DFT results

Crystal	System	Theory	Remark	Result
amorphous InGaZnO4	O atom (neighbours Ga at 1.89 Å (which has 4 O), Zn at 2.00 Å (4 O), Zn at 2.12 Å (4 O), Zn at 2.13 Å (4 O); 2.41 Å from the defect) at an O vacancy (charge 0; the missing O was bonded to 1 In and 3 Zn; nearest metals In at 1.5 Å, Zn at 2.0 Å, Zn at 2.1 Å, Zn at 2.2 Å and Ga at 3.9 Å), 1 eV broadening, energy scale calibrated to ZnO's measured peak	r2SCAN with a full core hole	not checked against measurements; a learned potential made the glass	X-ray absorption cross-section σ at O K-edge peak 1 of 2 1.46 Mb; σ_abs at O K-edge peak 2 of 2 0.46 Mb
SiCl2SiCl3/MoSi2(10-11) (hexagonal phase, Si termination)	-	optB88-vdW//rev-vdW-DF2	the same calculation in rev-vdW-DF2 missed its lab check	ΔEf (vs. HCl(g), SiH4(g), H2(g)) -5.08 eV
fluorite-type NiSi2	iridium at the nickel position (IrNi)	RPBE	not checked against measurements	elastic dipole P, with Pij = P δij (positive for expansion of the host) 4.6 eV
a-SiO2 with a surface OH coverage of 4.1 per nm²	full inhibitor layer of benzotriazole (bound by benzotriazole + OH* → C6H4N3* + H2O), 1.45 nm² cell, 2.1 molecules per nm²	ωB97M-V//r2SCAN+rVV10	r2SCAN+rVV10 missed its lab check on layers' densities and losses; one patch of a glass that a learned potential made; the full layer is unfavourable at 200 °C and 100 Pa; the slab has a lower form	mean reaction energy, ΔE_rxn, per molecule 0.28 eV; reaction energy for re-adsorption of the most weakly bound molecule 0.35 eV
amorphous indium gallium oxide (In:Ga = 1:2 in atomic ratio) with interstitial hydrogen	180-atom sample no. 8	r2SCAN + transition-state theory	a learned potential made the glass; the activation energy is too high, to judge by measurements	activation energy of the defect diffusion coefficient, charge +1, 100–400 °C 1.60 eV; log10 of the Arrhenius prefactor of the diffusivity in cm²/s for charge +1 between 100 and 400 °C -1.0
gaseous TiOI⁻	triplet, anion of: iodooxotitanium	ωB97X-D3(BJ)	-	ω_1 (harmonic, 3 modes in ascending order) 112 1/cm; ω_2 (harmonic, 3 modes in ascending order) 221 1/cm; ω_3 (harmonic, 3 modes in ascending order) 983 1/cm
non-crystalline In–Ga–Zn oxide with [In]:[Ga]:[Zn] = 1:3:2	O atom (bonded to 2 Ga and 1 Zn; 3.73 Å from the defect) at an O vacancy holding one H (charge -1; as H on metal; the missing O was bonded to 1 Ga and 3 Zn; nearest metals Ga at 1.6 Å, Zn at 1.6 Å, Ga at 2.0 Å, Ga at 3.2 Å and Ga at 3.3 Å)	r²SCAN	not checked against measurements; a learned potential made the glass; it may ionize in a larger cell; metals trap two of the electrons, and in HSE06 such forms are almost never as stable as charge +1; without the cell's charged background, about 0.2 eV higher per unit of positive charge; with the core hole its sign may differ	initial-state O 1s core-level shift (CLS) from the mean O binding energy in the defect-free film 0.21 eV; O 1s binding energy shift in the initial-state approximation, relative to the same atom without the defect -0.15 eV
amorphous SiO2 containing one OH for every six silicon atoms (simulated as Si36O75H6)	one Xe atom	r2SCAN+rVV10	not checked against measurements; the glass is a bond-switching model	insertion energy at the most favorable site (from the gas phase, negative when bound, median across 5 cells) -0.29 eV; energy of solution from the free gas into the most stable site, zero-point energy included (negative if bound, median of 5 simulation cells) -0.29 eV
the gas-phase dissociation AsOCl2⁺ → AsOCl⁺ + Cl	-	ωB97M-V//ωB97X-D3(BJ)	not checked against measurements	E_diss at 0 K 2.29 eV
amorphous In-Zn oxide (In:Zn = 5:1)	O atom (bonded to 3 In; 2.67 Å from the defect) at interstitial H (charge -1; as H on metal; nearest metals In at 1.9 Å, In at 2.0 Å, In at 2.2 Å, In at 3.2 Å and Zn at 3.3 Å)	HSE06 on r2SCAN geometries	such values missed their lab check; a learned potential made the glass; usually not the lowest form at this charge	¹⁷O C_Q 5.15 MHz
SiH4 on Co(0001) with every fcc hollow filled by H	coverage 1.19 per nm², intact	r2SCAN+rVV10	-	closest nonbonded contact between adsorbate Si and surface H 3.03 Å; maximum adsorption-induced Si–H bond length change 0.002 Å
rhodium vacancy defect at the (001)-oriented surface of MnP-type RhSi terminated by silicon atoms	ideal cut, lowest-energy termination	PBEsol + transition-state theory with r2SCAN vibrations	the same calculation in r2SCAN missed its lab check on pure metals' adatoms; a lower path may exist; may depend on the cell's size; this ideal face wouldn't be stable in equilibrium	log10 of the defect diffusion coefficient in cm²/s at 300 °C perpendicular to [010] -12.1
gadolinium and gallium co-doped monoclinic ZrO2 (P21/c) on 3.12% and 3.12% of cation sites respectively, with 1.56% of O sites vacant for charge compensation	stress-free, one quasi-random Zr30GdGaO63 cell	r2SCAN+rVV10	-	ρ 5.861 g/cm^3; effective polar phonon frequency 341 1/cm
Si4O5N2 on Si(001)	Si dangling bond (backed by three Si, a model of the Pb1 centre) near the interface, 1.0 Å into the Si from interface 2, total charge +1, reaction: Si-H + H in a bond of the channel → bare Si + H2	HSE06 + transition-state theory with a kT/h prefactor	one path at one site in one model; the H2 is bound to the site; the reactants have a lower arrangement; this method missed its lab check	log10 kf (kf in s⁻¹, ZPE-corrected) at 125 °C 6.4; log10 kf (kf in s⁻¹, ZPE-corrected) at 400 °C 9.3
gas-phase reaction SeF2 + H2O → SeF(OH) + HF	-	transition-state theory on PBE0-D3(BJ)	not checked against measurements; the barrier from the reactants' complex may be much higher	common logarithm of the pseudo-unimolecular rate constant in s⁻¹ at 200 °C with the co-reactant at 100 Pa -8.3; common logarithm of the pseudo-unimolecular rate constant in s⁻¹ at 300 °C with the co-reactant at 100 Pa -6.4; common logarithm of the pseudo-unimolecular rate constant in s⁻¹ at 400 °C with the co-reactant at 100 Pa -5.0
chlorine at the coincidence-lattice interface between the (111) face of Ir and the (0001) face of Ti	one solute atom per 1.02 nm², matched at 16:13 surface cells, rotated by 13.9°, Ti strained by 2.7% and 2.7%	r²SCAN	not checked against measurements; an idealized interface, with no sites tried inside the Ti; the interface's composition is only metastable; a lower structure may exist; a lower, rearranged form isn't counted	solute segregation energy to the lowest-energy site from a substitutional site in bulk Ir (negative if bound) -2.13 eV